Calculated properties

We ran CCSD(T)//ωB97X-D3(BJ) on RuF5 + CH3OH → Ru(CH3O)F4 + HF (gas-phase protonolysis) (remark: the same calculation in ωB97M-V missed its lab check on activation energies; the saddle lies below the separated products; its basis overbinds saddles with such heavy atoms, so the barrier is probably too low) and found that its enthalpy change from separated reactants to the quartet-path TS at 298 K is -99.1 kJ/mol. When the gas-phase reaction Al(CH3)3 + HOSiH2OSiH2OH → Al(OSiH2OSiH2OH)(CH3)2 + CH4 (path: direct proton transfer from the second OH; second reactant: a molecular model of a pair of neighbouring silanols; surface modeled: silica) is calculated with CCSD(T)//ωB97X-D3(BJ) (remark: not checked against measurements), the 298 K activation enthalpy for the singlet channel measured from the separated-reactant asymptote is -28.9 kJ/mol.